With r2SCAN, we obtain for RaPdTeO6 [P312] a shortest Te–O bond length of 1.94 Å, a shortest Pd–O bond length of 2.01 Å and a shortest Ra–O bond length of 2.75 Å.
Calculations on BiGaV2O8 [P-3m1] with r2SCAN yield a shortest V–O bond length of 1.62 Å, a shortest Ga–O bond length of 1.96 Å and a shortest Bi–O bond length of 2.41 Å.
With r2SCAN, we obtain for Ba8NiPdAu2 [P2/m] a shortest Ba–Ni bond length of 3.12 Å, a shortest Ba–Pd bond length of 3.18 Å and a shortest Ba–Au bond length of 3.26 Å.
With r2SCAN+rVV10, we obtain for La3GeSb [Cmcm] a shortest La–Ge bond length of 2.96 Å and a shortest La–Sb bond length of 3.34 Å.
With r2SCAN, we obtain for Zr3IrPd [Cmcm] a shortest Zr–Ir bond length of 2.82 Å and a shortest Zr–Pd bond length of 2.84 Å.
With r2SCAN+rVV10, we obtain for Na3Nd2HoSe6 [C2/m] a shortest Ho–Se bond length of 2.86 Å, a shortest Nd–Se bond length of 2.95 Å and a shortest Na–Se bond length of 2.99 Å.
With r2SCAN, we obtain for Rh2TaGe [Cmcm] a shortest Rh–Ge bond length of 2.47 Å and a shortest Rh–Ta bond length of 2.74 Å.
Calculations on RuRhPt6 [P4/mmm] with r2SCAN yield a smallest platinum–platinum separation d_min of 2.75 Å, a shortest Ru–Pt bond length of 2.75 Å and a shortest Rh–Pt bond length of 2.77 Å.
With r2SCAN, we obtain for La2MgPtO6 [R-3] a shortest Pt–O bond length of 2.01 Å, a shortest Mg–O bond length of 2.04 Å and a shortest La–O bond length of 2.40 Å.
Calculations on CoTi(PO4)2 [P-1] with r2SCAN+U yield a shortest P–O bond length of 1.49 Å, a shortest Ti–O bond length of 1.89 Å and a shortest Co–O bond length of 1.97 Å.
Calculations on Co2Ir [C2/m] with r2SCAN yield a smallest cobalt–cobalt separation d_min of 2.45 Å and a shortest Co–Ir bond length of 2.58 Å.
Calculations on CsMgInAs2 [C2/m] with r2SCAN+rVV10 yield a shortest Mg–As bond length of 2.62 Å, a shortest In–As bond length of 2.65 Å and a shortest Cs–As bond length of 3.66 Å.
With r2SCAN, we obtain for CuMnFeTe4 [P4122] a shortest Cu–Te bond length of 2.54 Å, a shortest Fe–Te bond length of 2.69 Å and a shortest Mn–Te bond length of 2.75 Å.
With r2SCAN, we obtain for HoNi2P2 [I4/mmm] a shortest Ni–P bond length of 2.25 Å and a shortest Ho–P bond length of 2.95 Å.
With r2SCAN, we obtain for BiMg2ZrO6 [R3] a shortest Mg–O bond length of 2.04 Å, a shortest Zr–O bond length of 2.05 Å and a shortest Bi–O bond length of 2.20 Å.
With r2SCAN+U, we obtain for BaV13O18 [P1] a shortest V–O bond length of 1.96 Å and a shortest Ba–O bond length of 2.94 Å.